Calculated properties

Nb2B3 (#15); PBEsol+DMFT; maximum long-time d-shell magnetic moment in the paramagnetic phase: 0.049 μ_B; largest instantaneous d-electron local moment: 1.684 μ_B
YHf2N3 (C2/m), B substituting for N (site 1 of 2), 1 in 15; HSE06; average DOS within approximately ±0.4 eV of the Fermi level: 0.183 states/eV per atom
NbRu2Al (#225), Ti substituting for Al, 1 in 8; WC; average DOS within approximately ±0.4 eV of the Fermi level: 0.231 states/eV per atom
Sc6RhAs2 (#189); SevenNet-0 (machine-learned potential); C44: 11.18 GPa; Poisson's ratio from the Hill-averaged bulk and shear moduli: 0.408; longitudinal wave speed c_L in a polycrystal: 4.623 km/s; shear sound speed (polycrystalline): 1.820 km/s; θ_D from elastic constants: 226.2 K